amorphous InGaZnO4, O atom (bonded to 1 Ga and 2 Zn; 2.68 Å from the defect) at an O vacancy holding one H (charge -1; as H on metal; the missing O was bonded to 1 Ga and 2 Zn; nearest metals Zn at 1.9 Å, Ga at 2.0 Å, Zn at 2.1 Å, Ga at 2.6 Å and Zn at 2.9 Å) / DFT-r2SCAN (remark: not checked against measurements; a learned potential made the glass; metals trap two of the electrons, and in HSE06 such forms are almost never as stable as charge +1; includes a lasting rearrangement of the glass; without the cell's charged background, about 0.2 eV higher per unit of positive charge; with the core hole its sign may differ) / initial-state chemical shift of the O 1s binding energy from its mean in the defect-free film: -0.34 eV / change in the atom's initial-state O 1s binding energy on introducing the defect: 0.07 eV
a-In-Ga-O (cation ratio In:Ga = 1:2), O atom (bonded to 2 In and 1 Ga; 3.53 Å from the defect) at an O vacancy (charge 0; the missing O was bonded to 4 In; nearest metals In at 1.9 Å, In at 2.1 Å, In at 2.2 Å, Ga at 3.3 Å and In at 3.6 Å) / DFT-r2SCAN (remark: not checked against measurements; a learned potential made the glass; with the core hole its sign may differ) / initial-state chemical shift of the O 1s binding energy from its mean in the defect-free film: -0.46 eV / change in the atom's initial-state O 1s binding energy on introducing the defect: -0.21 eV
amorphous In-Ga-Zn-O (In:Ga:Zn = 1:4:1), O atom (bonded to 1 In and 2 Ga; 2.96 Å from the defect) at an O vacancy holding one H (charge -1; as H on metal; the missing O was bonded to 1 In and 2 Ga; nearest metals Ga at 1.7 Å, In at 1.8 Å, Ga at 2.3 Å, Ga at 3.2 Å and Ga at 3.3 Å) / DFT-r2SCAN (remark: not checked against measurements; a learned potential made the glass; metals trap two of the electrons, and in HSE06 such forms are almost never as stable as charge +1; without the cell's charged background, about 0.2 eV higher per unit of positive charge; with the core hole its sign may differ) / initial-state chemical shift of the O 1s binding energy from its mean in the defect-free film: -0.22 eV / change in the atom's initial-state O 1s binding energy on introducing the defect: 0.05 eV
a-In-Ga-O (cation ratio In:Ga = 3:1), O atom (bonded to 2 In and 1 Ga; 1.89 Å from the defect) at interstitial H (charge +1; as a hydroxyl; nearest metals In at 2.4 Å, Ga at 2.6 Å, In at 2.7 Å, In at 2.9 Å and Ga at 3.2 Å) / DFT-r2SCAN (remark: not checked against measurements; a learned potential made the glass; without the cell's charged background, about 0.2 eV higher per unit of positive charge; with the core hole its sign may differ) / initial-state chemical shift of the O 1s binding energy from its mean in the defect-free film: 0.09 eV / change in the atom's initial-state O 1s binding energy on introducing the defect: 0.25 eV
amorphous In-Ga-Zn-O (In:Ga:Zn = 1:3:6), O atom (bonded to 2 In, 1 Ga and 1 Zn; 2.62 Å from the defect) at interstitial H (charge -1; as a hydroxyl; nearest metals Zn at 2.4 Å, Zn at 2.7 Å, In at 2.7 Å, In at 2.7 Å and In at 2.8 Å) / DFT-r2SCAN (remark: not checked against measurements; a learned potential made the glass; metals trap two of the electrons, and in HSE06 such forms are almost never as stable as charge +1; includes a lasting rearrangement of the glass; without the cell's charged background, about 0.2 eV higher per unit of positive charge; with the core hole its sign may differ) / initial-state chemical shift of the O 1s binding energy from its mean in the defect-free film: -0.14 eV / change in the atom's initial-state O 1s binding energy on introducing the defect: -0.04 eV
amorphous In-Ga-Zn-O (In:Ga:Zn = 1:2:1), O atom (bonded to 3 Ga; 3.26 Å from the defect) at interstitial H (charge -1; as H on metal; nearest metals Zn at 1.6 Å, In at 2.2 Å, Ga at 2.2 Å, Ga at 3.3 Å and Zn at 3.6 Å) / DFT-r2SCAN (remark: not checked against measurements; a learned potential made the glass; usually not the lowest form at this charge; includes a lasting rearrangement of the glass; without the cell's charged background, about 0.2 eV higher per unit of positive charge; with the core hole its sign may differ) / initial-state chemical shift of the O 1s binding energy from its mean in the defect-free film: 0.22 eV / change in the atom's initial-state O 1s binding energy on introducing the defect: 0.02 eV
amorphous In-Ga-Zn-O (In:Ga:Zn = 4:1:1), O atom (bonded to 2 In and 2 Zn; 2.89 Å from the defect) at an O vacancy holding one H (charge +1; as H on metal; the missing O was bonded to 3 In and 1 Ga; nearest metals In at 2.2 Å, In at 2.3 Å, Zn at 2.8 Å, In at 2.8 Å and Ga at 3.3 Å) / DFT-r2SCAN (remark: not checked against measurements; a learned potential made the glass; without the cell's charged background, about 0.2 eV higher per unit of positive charge; with the core hole its sign may differ) / initial-state chemical shift of the O 1s binding energy from its mean in the defect-free film: 0.16 eV / change in the atom's initial-state O 1s binding energy on introducing the defect: 0.19 eV
amorphous In-Ga-Zn-O (In:Ga:Zn = 1:3:2), O atom (bonded to 2 Ga and 1 Zn; 3.39 Å from the defect) at interstitial H (charge -1; as H on metal; nearest metals Zn at 1.8 Å, In at 1.8 Å, Ga at 2.6 Å, Zn at 2.9 Å and Zn at 3.0 Å) / DFT-r2SCAN (remark: not checked against measurements; a learned potential made the glass; usually not the lowest form at this charge; without the cell's charged background, about 0.2 eV higher per unit of positive charge; with the core hole its sign may differ) / initial-state chemical shift of the O 1s binding energy from its mean in the defect-free film: 0.01 eV / change in the atom's initial-state O 1s binding energy on introducing the defect: -0.18 eV
amorphous In-Ga-Zn-O (In:Ga:Zn = 2:1:3), O atom (bonded to 1 In, 1 Ga and 2 Zn; 3.62 Å from the defect) at interstitial H (charge +1; as a hydroxyl; nearest metals Zn at 2.5 Å, Zn at 2.5 Å, In at 2.7 Å, Zn at 2.7 Å and In at 3.0 Å) / DFT-r2SCAN (remark: not checked against measurements; a learned potential made the glass; without the cell's charged background, about 0.2 eV higher per unit of positive charge; with the core hole its sign may differ) / initial-state chemical shift of the O 1s binding energy from its mean in the defect-free film: 0.37 eV / change in the atom's initial-state O 1s binding energy on introducing the defect: 0.07 eV
a-Ga-Zn-O (cation ratio Ga:Zn = 1:1), O atom (bonded to 1 Ga and 2 Zn; 1.93 Å from the defect) at interstitial H (charge -1; as a hydroxyl; nearest metals Ga at 2.3 Å, Zn at 2.5 Å, Zn at 2.8 Å, Zn at 2.9 Å and Zn at 3.0 Å) / DFT-r2SCAN (remark: not checked against measurements; a learned potential made the glass; metals trap two of the electrons, and in HSE06 such forms are almost never as stable as charge +1; includes a lasting rearrangement of the glass; without the cell's charged background, about 0.2 eV higher per unit of positive charge; with the core hole its sign may differ) / initial-state chemical shift of the O 1s binding energy from its mean in the defect-free film: -0.03 eV / change in the atom's initial-state O 1s binding energy on introducing the defect: 0.30 eV
Ga₂O₃ in the amorphous phase, O atom (neighbours Ga at 1.85 Å (which has 4 O), Ga at 1.86 Å (4 O), Ga at 1.88 Å (4 O)), pristine structure from quench run 2 / DFT-r2SCAN (remark: not checked against measurements; a learned potential made the glass) / initial-state chemical shift of the O 1s binding energy from its mean in the defect-free film: 0.28 eV